compound & space group & method & minimum nickel–gallium bond distance d$_{min}$ [Å] & minimum palladium–gallium bond distance d$_{min}$ [Å] & minimum yttrium–palladium bond distance d$_{min}$ [Å] \\
\hline
Y$_{2}$NiPd$_{3}$Ga$_{4}$ & P$\bar{4}$m2, tetragonal & r2SCAN & 2.44 & 2.44 & 3.13 \\